Relaxed structures from a DFT study of the Ga vacancy at the Ga core of the 30° Shockley partial in GaP (F-43m)

They can include metastable forms and reference structures, such as a clean host or a free molecule. Learned potentials proposed many of the starting structures, and made any amorphous part.

The defect in the dipole's cell (Ga287P288, charge +1), relaxed in r2SCAN:
575
Lattice="20.6184 -18.908 0.9328 19.5518 18.908 -0.8187 0 0 15.4207" pbc="T T T"
P 12.014 9.048 -0.35
Ga 27.632 9.817 -0.252
Ga 14.246 9.87 -0.263
P 14.254 12.253 -0.291
P 16.538 5.909 -0.173
P 18.738 9.046 -0.168
P 25.417 9.032 -0.179
Ga 16.505 13.017 -0.185
Ga 23.186 12.961 -0.151
Ga 16.605 3.551 -0.094
P 23.234 5.891 -0.11
Ga 18.768 6.687 -0.132
Ga 25.448 6.68 -0.148
Ga 20.966 9.825 -0.149
P 20.963 12.183 -0.14
P 23.205 15.319 -0.096
P 16.547 15.376 -0.149
Ga 18.798 16.157 -0.077
P 21.084 2.748 -0.03
Ga 23.296 3.535 -0.036
P 12.479 -0.438 0.149
P 18.99 -0.389 0.091
P 25.682 -0.406 0.135
Ga 14.636 0.403 0.068
Ga 21.208 0.392 0.091
Ga 27.87 0.416 0.106
P 16.893 -3.529 0.215
P 23.599 -3.544 0.234
Ga 19.111 -2.746 0.191
Ga 12.496 -2.803 0.283
Ga 25.828 -2.768 0.274
P 28.155 -6.693 0.399
P 30.393 -3.491 0.409
Ga 10.318 -6.055 0.455
Ga 30.39 -5.876 0.48
P 10.347 -3.741 0.457
P 8.075 -6.748 0.576
Ga 32.632 -2.632 0.604
P 32.718 -0.232 0.608
Ga 5.859 -2.796 0.678
P 5.903 -0.418 0.809
Ga 3.752 0.42 0.9
Ga 37.332 0.396 0.885
P 39.574 -0.385 0.992
P 4.063 2.768 1.138
Ga 6.331 3.534 1.211
Ga 33.274 3.717 1.328
P 6.388 5.897 1.317
P 33.206 6.038 1.496
Ga 8.641 6.651 1.501
P 9.214 -0.601 1.614
P 10.993 2.697 1.628
Ga 10.893 9.851 1.554
Ga 30.927 0.627 1.687
P 31.037 2.931 1.732
Ga 13.22 3.534 1.741
P 13.167 5.896 1.659
Ga 15.399 6.699 1.731
Ga 28.769 6.736 1.684
P 15.377 9.068 1.68
P 28.753 9.077 1.671
Ga 17.616 9.843 1.748
P 17.62 12.205 1.747
P 19.892 5.897 1.808
P 26.569 5.912 1.782
Ga 22.115 6.678 1.814
P 22.083 9.035 1.78
Ga 24.304 9.814 1.756
P 24.294 12.17 1.763
Ga 19.856 12.983 1.789
P 19.9 15.343 1.842
P 24.415 2.749 1.906
P 17.736 2.757 1.86
Ga 19.959 3.54 1.884
Ga 26.608 3.559 1.851
Ga 22.131 16.133 1.853
P 15.666 -0.39 2.049
P 22.344 -0.399 2.034
Ga 11.308 0.374 2.001
Ga 17.878 0.402 2.017
Ga 24.55 0.394 2.039
P 18.027 -16.142 2.071
Ga 20.236 -15.344 2.06
P 20.241 -3.533 2.129
Ga 22.464 -2.758 2.143
Ga 15.784 -2.748 2.145
P 28.937 -0.395 2.129
P 20.306 -12.978 2.155
Ga 22.533 -12.198 2.17
Ga 15.886 -12.139 2.212
P 22.554 -9.833 2.205
Ga 18.101 -9.022 2.205
P 18.073 -6.666 2.196
P 24.778 -6.693 2.234
Ga 20.296 -5.892 2.184
P 13.577 -3.551 2.229
P 26.978 -3.545 2.236
P 15.878 -9.79 2.251
Ga 24.788 -9.06 2.252
Ga 13.617 -5.908 2.269
Ga 27.013 -5.916 2.304
Ga 9.189 -2.89 2.308
Ga 29.218 -2.763 2.293
P 29.279 -9.874 2.395
Ga 11.426 -9.059 2.385
P 11.407 -6.713 2.406
P 31.523 -6.673 2.435
Ga 6.96 -5.968 2.517
Ga 33.759 -5.855 2.557
P 6.973 -3.615 2.555
P 33.784 -3.465 2.558
Ga 7.207 0.385 2.621
Ga 36.059 -2.734 2.709
Ga 34.053 0.563 2.718
P 2.709 -0.406 2.825
P 36.209 -0.363 2.849
Ga 0.505 0.41 2.837
P 7.502 2.703 3.128
P 34.254 2.857 3.271
Ga 32.108 6.759 3.446
Ga 9.782 3.438 3.479
P 9.778 5.829 3.46
P 12.014 9.042 3.505
Ga 29.871 3.667 3.638
P 29.885 5.994 3.608
Ga 12.015 6.661 3.561
Ga 27.641 9.83 3.615
Ga 14.249 9.851 3.592
P 14.259 12.229 3.57
P 14.361 2.748 3.713
P 16.531 5.904 3.678
P 23.239 5.896 3.749
Ga 18.765 6.686 3.723
Ga 25.453 6.688 3.712
P 18.737 9.047 3.683
P 25.423 9.042 3.681
Ga 20.968 9.828 3.705
P 20.971 12.19 3.711
Ga 16.507 12.997 3.669
Ga 23.199 12.972 3.702
P 16.547 15.363 3.712
P 21.09 2.751 3.828
P 27.716 2.785 3.801
Ga 16.596 3.543 3.763
Ga 23.3 3.54 3.826
P 23.245 15.336 3.755
Ga 18.795 16.143 3.774
P 19.021 -0.391 3.944
Ga 14.486 0.398 3.946
Ga 21.227 0.395 3.948
P 21.339 -16.135 3.98
Ga 16.947 -15.324 4.004
Ga 23.575 -15.346 4.004
Ga 19.12 -2.75 4.047
P 12.241 -0.413 4.046
P 25.651 -0.409 4.006
Ga 27.818 0.443 4.012
P 16.973 -12.96 4.119
P 23.645 -12.984 4.099
Ga 19.197 -12.181 4.087
P 19.206 -9.819 4.128
Ga 21.434 -9.044 4.129
P 21.415 -6.681 4.12
Ga 16.958 -5.893 4.125
Ga 23.646 -5.911 4.148
P 16.907 -3.536 4.07
P 23.596 -3.547 4.091
Ga 12.443 -2.766 4.144
Ga 25.827 -2.772 4.136
Ga 25.885 -12.211 4.168
P 25.914 -9.843 4.192
Ga 14.766 -9.031 4.192
P 14.741 -6.68 4.184
P 12.546 -9.816 4.288
Ga 28.156 -9.068 4.297
P 28.162 -6.687 4.255
Ga 10.263 -5.896 4.324
Ga 30.402 -5.876 4.337
P 10.223 -3.506 4.328
P 30.416 -3.481 4.267
P 8.066 -6.724 4.439
Ga 5.929 -2.797 4.527
Ga 32.692 -2.732 4.515
P 6.172 -0.429 4.619
P 32.922 -0.343 4.685
Ga 3.919 0.392 4.721
P 39.53 -0.394 4.84
Ga 37.328 0.429 4.842
P 4.09 2.753 4.984
Ga 6.348 3.521 5.052
P 6.396 5.888 5.161
Ga 33.229 3.651 5.265
P 33.216 5.986 5.345
Ga 8.644 6.648 5.349
Ga 30.991 0.635 5.437
Ga 10.892 9.844 5.409
P 10.95 2.671 5.508
P 13.155 5.877 5.519
P 15.376 9.05 5.535
P 28.757 9.059 5.533
P 31.008 2.917 5.56
Ga 13.2 3.509 5.605
P 26.568 5.911 5.646
Ga 15.393 6.683 5.586
Ga 28.776 6.71 5.566
P 22.079 9.034 5.636
Ga 17.614 9.834 5.601
Ga 24.301 9.81 5.615
P 17.622 12.199 5.602
P 24.286 12.164 5.624
Ga 19.857 12.981 5.64
P 17.74 2.759 5.713
Ga 19.963 3.541 5.74
Ga 26.61 3.561 5.73
P 19.892 5.898 5.663
Ga 22.115 6.677 5.671
P 19.901 15.343 5.691
Ga 22.134 16.137 5.693
P 15.685 -0.396 5.849
Ga 17.891 0.403 5.844
P 24.416 2.746 5.769
P 17.997 -16.126 5.934
Ga 20.231 -15.338 5.912
P 22.334 -0.402 5.902
Ga 24.538 0.39 5.918
P 20.294 -12.976 6.008
Ga 22.526 -12.194 6.024
Ga 20.292 -5.898 6.042
P 20.236 -3.538 5.988
Ga 15.785 -2.754 5.986
Ga 22.458 -2.762 6
P 29.008 -0.395 5.951
Ga 11.181 0.364 6.05
Ga 15.89 -12.165 6.069
P 15.874 -9.811 6.108
P 22.55 -9.831 6.06
Ga 24.786 -9.059 6.109
Ga 18.097 -9.034 6.062
P 18.068 -6.675 6.055
P 24.78 -6.692 6.089
Ga 13.619 -5.915 6.113
P 13.579 -3.558 6.052
P 26.989 -3.543 6.091
P 29.28 -9.878 6.247
Ga 11.424 -9.066 6.218
P 11.408 -6.721 6.203
Ga 27.018 -5.916 6.161
Ga 29.236 -2.77 6.156
P 31.524 -6.681 6.295
Ga 6.952 -5.979 6.389
Ga 33.772 -5.905 6.432
P 6.948 -3.631 6.45
Ga 9.157 -2.889 6.377
P 33.813 -3.531 6.455
Ga 36.078 -2.76 6.588
P 2.728 -0.399 6.614
Ga 0.515 0.409 6.658
Ga 7.077 0.402 6.67
Ga 34.076 0.475 6.742
P 36.247 -0.391 6.769
P 7.463 2.729 7.004
P 9.156 -0.597 7.057
P 34.257 2.802 7.166
Ga 9.757 3.456 7.347
P 9.768 5.838 7.318
Ga 32.112 6.734 7.311
Ga 12.01 6.659 7.417
P 12.013 9.037 7.36
P 14.272 12.198 7.438
P 16.535 5.91 7.536
P 29.905 5.923 7.477
P 18.734 9.048 7.54
P 25.417 9.03 7.539
Ga 14.255 9.83 7.452
Ga 27.634 9.808 7.474
Ga 16.515 12.983 7.533
P 14.382 2.747 7.566
Ga 16.604 3.553 7.616
Ga 29.916 3.57 7.577
P 23.235 5.89 7.608
Ga 18.766 6.689 7.577
Ga 25.45 6.677 7.579
Ga 20.963 9.826 7.561
P 20.958 12.185 7.569
Ga 23.182 12.963 7.558
P 16.564 15.347 7.585
P 23.2 15.321 7.612
Ga 18.813 16.141 7.638
P 21.088 2.748 7.687
P 27.732 2.764 7.661
Ga 23.302 3.533 7.69
P 21.334 -16.138 7.825
Ga 23.577 -15.35 7.846
P 18.992 -0.39 7.807
P 25.694 -0.41 7.849
Ga 14.634 0.403 7.779
Ga 21.212 0.391 7.815
Ga 16.93 -15.328 7.893
P 23.642 -12.989 7.945
Ga 19.196 -12.188 7.949
P 16.891 -3.535 7.927
P 23.595 -3.549 7.942
Ga 19.109 -2.749 7.904
P 12.476 -0.438 7.86
Ga 27.885 0.424 7.872
P 16.971 -12.969 7.984
Ga 25.887 -12.223 8.016
P 25.913 -9.852 8.044
P 19.204 -9.826 7.984
Ga 14.758 -9.041 8.048
Ga 21.432 -9.048 7.986
P 14.727 -6.683 8.04
P 21.414 -6.686 7.974
Ga 16.947 -5.895 7.982
Ga 23.644 -5.913 8.002
Ga 12.494 -2.804 7.996
Ga 25.823 -2.774 7.987
P 12.534 -9.821 8.141
P 28.163 -6.692 8.11
P 30.428 -3.479 8.132
Ga 28.156 -9.074 8.152
Ga 10.316 -6.056 8.174
Ga 30.403 -5.874 8.197
P 10.345 -3.742 8.171
P 8.074 -6.754 8.294
Ga 5.855 -2.794 8.386
Ga 32.726 -2.737 8.391
P 5.894 -0.417 8.514
P 32.99 -0.384 8.628
Ga 3.74 0.42 8.605
P 39.597 -0.397 8.705
Ga 37.388 0.41 8.746
P 4.054 2.766 8.847
Ga 6.326 3.53 8.919
P 6.383 5.892 9.027
Ga 33.219 3.597 9.185
P 33.22 5.945 9.205
Ga 8.637 6.644 9.211
P 9.209 -0.6 9.322
P 10.991 2.696 9.338
Ga 10.888 9.837 9.264
P 13.165 5.893 9.371
Ga 15.4 6.691 9.447
Ga 28.793 6.691 9.421
P 28.762 9.044 9.387
P 15.379 9.055 9.404
P 31.044 2.762 9.484
Ga 13.218 3.532 9.451
P 19.889 5.898 9.519
P 26.58 5.897 9.502
Ga 22.112 6.679 9.526
P 22.078 9.036 9.49
Ga 17.616 9.836 9.462
Ga 24.299 9.816 9.468
P 17.623 12.197 9.47
P 24.29 12.171 9.472
Ga 19.856 12.981 9.504
P 24.434 2.741 9.627
P 17.734 2.757 9.571
Ga 19.957 3.541 9.596
Ga 26.636 3.542 9.6
P 19.901 15.341 9.564
Ga 22.131 16.134 9.565
Ga 11.303 0.374 9.711
Ga 17.876 0.402 9.729
P 18.008 -16.136 9.802
Ga 20.237 -15.345 9.774
P 20.241 -3.537 9.838
P 15.664 -0.393 9.76
P 22.367 -0.4 9.753
P 29.004 -0.417 9.809
Ga 24.588 0.385 9.773
P 20.296 -12.982 9.867
Ga 15.886 -12.179 9.938
Ga 22.528 -12.204 9.88
P 22.547 -9.839 9.915
Ga 18.095 -9.038 9.917
P 18.07 -6.679 9.905
P 24.77 -6.702 9.942
Ga 20.293 -5.898 9.895
P 13.576 -3.556 9.939
P 26.963 -3.562 9.939
Ga 15.782 -2.751 9.855
Ga 22.465 -2.76 9.854
Ga 31.165 0.419 9.87
P 15.873 -9.823 9.961
Ga 24.782 -9.068 9.961
Ga 13.615 -5.915 9.98
Ga 27.004 -5.929 10.011
Ga 9.184 -2.887 10.018
Ga 29.195 -2.778 10.004
P 29.274 -9.884 10.106
Ga 11.428 -9.076 10.104
P 11.408 -6.726 10.119
P 31.52 -6.692 10.152
Ga 6.955 -5.965 10.227
Ga 33.774 -5.932 10.293
P 6.969 -3.613 10.264
P 33.826 -3.575 10.308
Ga 7.2 0.385 10.328
Ga 36.089 -2.776 10.465
P 2.712 -0.405 10.536
Ga 0.509 0.408 10.577
P 36.341 -0.423 10.681
Ga 34.204 0.437 10.66
P 7.499 2.702 10.837
P 34.295 2.78 11.071
Ga 9.779 3.437 11.189
P 9.776 5.827 11.171
Ga 32.128 6.705 11.171
P 12.012 9.038 11.218
P 29.914 5.917 11.336
Ga 12.013 6.659 11.273
Ga 14.249 9.842 11.32
Ga 27.639 9.829 11.316
P 14.265 12.212 11.312
P 14.358 2.747 11.423
Ga 29.961 3.563 11.422
P 16.53 5.903 11.395
Ga 18.762 6.686 11.435
Ga 25.454 6.684 11.422
P 18.736 9.046 11.398
P 25.422 9.039 11.388
Ga 20.965 9.829 11.417
P 20.97 12.19 11.426
Ga 16.51 12.992 11.398
Ga 23.197 12.974 11.413
P 21.091 2.75 11.536
P 27.768 2.749 11.529
Ga 16.593 3.542 11.475
Ga 23.304 3.537 11.535
P 23.238 5.894 11.457
P 16.555 15.346 11.466
P 23.244 15.337 11.467
Ga 18.794 16.146 11.5
P 21.327 -16.135 11.698
Ga 23.565 -15.349 11.715
P 19.023 -0.393 11.652
P 25.736 -0.403 11.731
Ga 14.483 0.397 11.655
Ga 21.232 0.393 11.656
Ga 16.95 -15.338 11.78
P 16.979 -12.971 11.848
P 23.638 -12.989 11.81
Ga 19.198 -12.185 11.809
P 19.206 -9.822 11.841
Ga 21.433 -9.045 11.841
P 21.415 -6.682 11.829
Ga 16.957 -5.898 11.834
P 16.907 -3.54 11.779
P 23.599 -3.545 11.799
Ga 19.121 -2.752 11.757
Ga 25.83 -2.766 11.845
P 12.237 -0.414 11.755
Ga 27.962 0.402 11.758
Ga 25.879 -12.219 11.878
P 25.904 -9.854 11.902
Ga 14.766 -9.045 11.901
P 14.741 -6.69 11.89
Ga 23.646 -5.909 11.858
Ga 12.441 -2.766 11.852
P 32.37 -0.385 11.873
P 12.555 -9.856 11.993
Ga 28.144 -9.085 12.008
P 28.138 -6.713 11.962
Ga 10.261 -5.895 12.029
Ga 30.369 -5.909 12.049
P 10.221 -3.505 12.035
P 30.348 -3.541 11.974
P 8.064 -6.725 12.143
Ga 32.591 -2.743 12.127
Ga 5.927 -2.794 12.238
P 6.175 -0.427 12.33
Ga 3.923 0.393 12.435
P 39.561 -0.397 12.583
Ga 37.349 0.395 12.726
P 4.088 2.755 12.693
Ga 6.346 3.521 12.761
P 6.395 5.889 12.871
Ga 33.316 3.595 13.142
P 33.24 5.954 13.07
Ga 8.644 6.65 13.06
Ga 10.893 9.853 13.12
P 10.95 2.672 13.218
P 13.154 5.878 13.231
Ga 28.778 6.716 13.248
P 28.757 9.063 13.227
Ga 13.199 3.509 13.316
P 26.573 5.903 13.347
Ga 15.392 6.684 13.304
P 22.079 9.034 13.344
P 15.377 9.051 13.26
Ga 17.615 9.834 13.319
Ga 24.3 9.812 13.32
P 17.625 12.196 13.325
P 24.287 12.166 13.332
P 17.739 2.757 13.422
P 31.097 2.831 13.365
Ga 19.96 3.54 13.445
Ga 26.625 3.548 13.428
P 19.891 5.897 13.372
Ga 22.114 6.678 13.377
Ga 19.858 12.982 13.356
P 19.905 15.341 13.412
Ga 22.136 16.137 13.409
Ga 17.889 0.401 13.55
P 24.424 2.745 13.473
Ga 20.22 -15.336 13.642
P 15.684 -0.396 13.556
P 22.345 -0.4 13.605
Ga 24.556 0.388 13.607
P 18.008 -16.127 13.698
P 20.302 -12.972 13.727
Ga 22.528 -12.191 13.738
P 20.24 -3.535 13.698
Ga 15.785 -2.754 13.694
Ga 22.463 -2.76 13.708
P 29.176 -0.36 13.735
Ga 15.892 -12.156 13.797
P 15.878 -9.803 13.819
P 22.552 -9.827 13.772
Ga 24.787 -9.056 13.819
Ga 18.1 -9.029 13.775
P 18.072 -6.671 13.765
P 24.779 -6.689 13.8
Ga 13.62 -5.915 13.817
Ga 20.295 -5.895 13.752
P 13.579 -3.558 13.759
P 26.984 -3.537 13.798
Ga 11.182 0.365 13.761
Ga 31.44 0.534 13.804
Ga 11.426 -9.068 13.91
P 11.409 -6.722 13.903
Ga 27.016 -5.91 13.869
Ga 29.22 -2.733 13.87
P 29.28 -9.877 13.958
P 31.52 -6.673 14.002
Ga 6.952 -5.976 14.094
Ga 33.748 -5.813 14.121
P 33.784 -3.423 14.11
Ga 9.157 -2.887 14.085
P 6.949 -3.628 14.158
Ga 36.088 -2.603 14.292
P 2.749 -0.401 14.335
Ga 0.538 0.401 14.386
Ga 7.08 0.404 14.382
P 36.007 -0.279 14.476
P 7.465 2.732 14.714
P 9.158 -0.596 14.769
P 34.328 2.66 14.973
P 9.77 5.843 15.029
Ga 32.117 6.768 14.995
Ga 9.759 3.46 15.058
Ga 12.012 6.668 15.128
Ga 29.91 3.649 15.219
P 29.896 5.985 15.171
P 14.383 2.747 15.276
P 27.741 2.773 15.365
P 21.347 -16.14 15.541
Ga 16.872 -15.288 15.637
Ga 23.58 -15.349 15.559
P 23.647 -12.987 15.657
P 16.993 -12.933 15.703
Ga 19.205 -12.166 15.664
Ga 25.889 -12.221 15.727
P 19.216 -9.808 15.697
Ga 21.44 -9.036 15.698
P 14.729 -6.67 15.748
P 21.42 -6.676 15.686
Ga 16.95 -5.888 15.691
Ga 23.649 -5.906 15.714
P 25.914 -9.85 15.755
P 12.533 -9.793 15.841
Ga 14.759 -9.024 15.754
Ga 28.154 -9.073 15.861
